First-principles data

A pair made of Al on the Hf site and Al on the Hf site (Al_Hf–Al_Hf) in monoclinic hafnium oxide (charge -1, spin 1/2, about C1 symmetry, nucleus: O with 1 Al at 1.85 Å and 2 Hf at 2.17 to 2.20 Å, 2.38 Å from the atom with the most spin) was studied in r2SCAN on HSE06 geometries (remark: this charge is never the stable one; in a test radical the isotropic part was over 25% off the all-electron value), where its isotropic ¹⁷O hyperfine coupling a equals -52.3 MHz and its axial ¹⁷O hyperfine coupling b (A∥ = a + 2b) equals -36.0 MHz.